Calculated properties

Compound	Theory	Nearest-neighbour C_ads–Pt_surf distance [angstrom]	Length of the longest C-C bond within the adsorbed species [angstrom]
CHCCHCH2CHC adsorbed on Pt(111)	rev-vdW-DF2	1.96	1.53